Compound; Space group; Functional; Remark; Magnetic moment [μB/atom]
Er3Rh7P4; C2/m; r²SCAN; 4f moments left out; 0.00
La4P2I3; P-3m1; r²SCAN+D4; -; 0.00